Calculated properties

reaction Ru(cymene)(chd)* → Ru(chd)* + cymene* on Ru(10-15) precovered with 5.9 NH per nm², 1.69 nm² cell, chd: 1,3-cyclohexadiene, cymene: p-cymene
functional: harmonic transition-state theory on rev-vdW-DF2
remark: this method missed its lab check on clean surfaces' barriers; the barrier may be far too high, as the path may not begin at the reactant's lowest pose; the layer rearranges into a higher form than its reference, and a lower one may exist; the search may have missed a lower arrangement of the layer; may be too fast, as any rise to the separated fragments isn't counted
log₁₀ of the reaction probability per gas-surface collision at 300 °C, without blocking by the layer: 0.0

HCOOH(ads) → CHOH(ads) + O(ads) on Mo(321) at a CO precoverage of 9.0 nm⁻², in-plane cell area 1.11 nm²
functional: harmonic transition-state theory on RPBE//rev-vdW-DF2
remark: the layer has a lower arrangement that the search missed; the barrier may be too high, as the path starts above the reactants' lowest state; the layer rearranges into a higher form than its reference, and a lower one may exist; the search may have missed a lower arrangement of the layer; any barrier to entering the layer is left out
log₁₀ of the reaction probability per gas-surface collision at 300 °C, without blocking by the layer: -7.2